At the r2SCAN+rVV10 level, an S atom (bonded to H and C, and to Zn of the surface) of intact adsorbed EtSH on fluorinated wurtzite ZnO(10-10), with 11.9 F per nm² (coverage 0.75 per nm²) (remark: the surface is metastable, as it has a lower form; a bond of the surface opens) shows a r(S-H) of 1.35 Å, a r(S-C) of 1.84 Å, a bond length between adsorbate S and surface Zn of 2.33 Å and a height above the topmost non-hydrogen atom of the adsorbate-free surface of 1.8 Å.

At the r2SCAN+rVV10 level, an S atom (in SH; bonded to H, and to La of the surface; accepting 5 H bonds from O) of reacted H2S (split into SH (on La) and H (on O)) on hydroxylated hexagonal La2O3(0001), with 10.0 OH per nm² (coverage 0.83 per nm²) (remark: one of several forms of this termination; the surface is metastable, as it has a lower form; other products may be lower) shows a r(S-H) of 1.34 Å, a bond length between adsorbate S and surface La of 3.17 Å, a shortest H-bond length H···A (accepted from O) of 2.35 Å and a height above the topmost non-hydrogen atom of the adsorbate-free surface of 1.4 Å.